Calculations on AgP2S6V(110) (No. 13) (top layer half a plane of S, then S, Ag, P, half a plane of S and S, from the bulk band edges) with HSE06 hybrid DFT yield a conduction band minimum below the vacuum level of 4.9 eV.

With HSE06 hybrid DFT, we obtain for the (110) surface of rock-salt YN (Fm-3m) (ending in half a plane of YN over YN, from the bulk band edges) a conduction band minimum below the vacuum level of 2.6 eV.

With r2SCAN meta-GGA, we obtain for CrO5Se(100) (No. 2) (top layer half a plane of O, then Se, O, half a plane of O and O, from the bulk band edges) a conduction band minimum below the vacuum level of 8.2 eV.

With r²SCAN+U, we obtain for the (110) surface of LaMn2O5 (Pbam) (ending in Mn over 2 O, La and 3 O, from the bulk band edges) a conduction band minimum below the vacuum level of 3.2 eV.

Calculations on the (001) surface of BiTaO4 (P-1) (ending in O over Bi, O, O, Ta and O, from the bulk band edges) with HSE06 hybrid DFT yield a conduction band minimum below the vacuum level of 2.6 eV.

With HSE06 hybrid DFT, we obtain for the (11-20) surface of HgCdS2 (R3m) (ending in HgCdS2 over HgCdS2, from the bulk band edges) a conduction band minimum below the vacuum level of 5.2 eV.

Calculations on F3OSb(001) (No. 2) (top layer F, then F, from the bulk band edges) with HSE06 hybrid DFT yield a conduction band minimum below the vacuum level of 6.3 eV.

With r²SCAN+rVV10, we obtain for L-FOSb(102) (top layer Sb, then F, O (out of OF), half a plane of Sb and OF, from the bulk band edges) a conduction band minimum below the vacuum level of 1.8 eV.

With r2SCAN meta-GGA, we obtain for the (100) surface of MgGa2V3O8 (C2/m) (ending in Ga over V2O4, from the bulk band edges) a conduction band minimum below the vacuum level of 3.6 eV.

With HSE06 hybrid DFT, we obtain for As4BeSn2Zn(101) (No. 121) (top layer half a plane of Zn, then As, from the bulk band edges) a conduction band minimum below the vacuum level of 4.2 eV.

With HSE06 hybrid DFT, we obtain for B2Cu2S3Se(20-1) (No. 5) (top layer S, then B, from the bulk band edges) a conduction band minimum below the vacuum level of 3.5 eV.

With HSE06 hybrid DFT, we obtain for Bi2CuKS4(100) (No. 36) (top layer half a plane of Bi2CuKS4, then Bi2CuKS4, from the bulk band edges) a conduction band minimum below the vacuum level of 3.5 eV.

Calculations on Ag2O2Pd(013) (No. 71) (top layer O, then Ag, from the bulk band edges) with r2SCAN meta-GGA yield a conduction band minimum below the vacuum level of 5.3 eV.

Calculations on BLiO8S2(001) (No. 7) (top layer half a plane of O, then O, half a plane of O and S, from the bulk band edges) with r2SCAN meta-GGA yield a conduction band minimum below the vacuum level of 2.7 eV.

Calculations on B2Ba2MgS6(20-1) (No. 12) (top layer S, then B, from the bulk band edges) with r2SCAN meta-GGA yield a conduction band minimum below the vacuum level of 4.2 eV.

With HSE06 hybrid DFT, we obtain for Ba3O9SrTa2(01-11) (No. 164) (top layer half a plane of BaO, then Ba, from the bulk band edges) a conduction band minimum below the vacuum level of -0.4 eV.

Calculations on CaO6SiTe(11-22) (No. 149) (top layer O, then O, from the bulk band edges) with r2SCAN meta-GGA yield a conduction band minimum below the vacuum level of 3.8 eV.

With r2SCAN meta-GGA, we obtain for the (001) surface of AgZn2AlSe4 (I-42m) (ending in half a plane of Zn over 2 Se, from the bulk band edges) a conduction band minimum below the vacuum level of 4.0 eV.

Calculations on Co2MgS4(110) (No. 227) (top layer S, then Co, from the bulk band edges) with HSE06 hybrid DFT yield a conduction band minimum below the vacuum level of 5.1 eV.

With HSE06 hybrid DFT, we obtain for As4Ca3(130) (No. 43) (top layer 2 As, then 3 Ca, from the bulk band edges) a conduction band minimum below the vacuum level of 3.3 eV.

With HSE06 hybrid DFT, we obtain for Al2N2O3SiSr(010) (No. 19) (top layer N (out of AlN), then Al (out of AlN), Sr, O, AlON, SiO, SiO, AlON, O, Sr, AlN, AlN and Sr, from the bulk band edges) a conduction band minimum below the vacuum level of 1.1 eV.

With HSE06 hybrid DFT, we obtain for NiO8Re2(11-1) (No. 12) (top layer O, then O and O, from the bulk band edges) a conduction band minimum below the vacuum level of 4.4 eV.

With r2SCAN meta-GGA, we obtain for Cu3Se2Te2V(021) (No. 35) (top layer 3 Cu, then Se, from the bulk band edges) a conduction band minimum below the vacuum level of 4.8 eV.

Calculations on the (101) surface of Ba2CuO3 (Immm) (ending in Ba over O, from the bulk band edges) with HSE06 hybrid DFT (remark: The ionisation energy lies outside the usual range, so it may be wrong) yield a conduction band minimum below the vacuum level of -0.1 eV.

Calculations on Ba2LaO6Ta(001) (No. 14) (top layer 2 O, then LaTa, from the bulk band edges) with r2SCAN meta-GGA yield a conduction band minimum below the vacuum level of 1.1 eV.

Calculations on AlCu2InSe4(101) (No. 82) (top layer Se, then Al, from the bulk band edges) with r2SCAN meta-GGA yield a conduction band minimum below the vacuum level of 4.6 eV.

With r2SCAN meta-GGA, we obtain for cryolite-type AlH6Na3(001) (top layer H, then H and NaAl, from the bulk band edges) a conduction band minimum below the vacuum level of 1.4 eV.

With HSE06 hybrid DFT, we obtain for O3TaZn(010) (No. 2) (top layer Ta, then half a plane of O and Zn, from the bulk band edges) a conduction band minimum below the vacuum level of 4.4 eV.

With HSE06 hybrid DFT, we obtain for the (001) surface of KAsOF4 (P21/c) (ending in 2 F over KF, from the bulk band edges) a conduction band minimum below the vacuum level of 2.2 eV.

Calculations on B3InO9Sr3(11-20) (No. 148) (top layer SrO, then Sr, from the bulk band edges) with HSE06 hybrid DFT yield a conduction band minimum below the vacuum level of -0.5 eV.

With r2SCAN meta-GGA, we obtain for pseudobrookite-type Ga2O5Ti(001) (top layer Ga, then O, from the bulk band edges) a conduction band minimum below the vacuum level of 3.4 eV.

With r2SCAN meta-GGA, we obtain for Ba2O3Pt(110) (No. 71) (top layer half a plane of O, then Ba2PtO2, from the bulk band edges) a conduction band minimum below the vacuum level of 3.2 eV.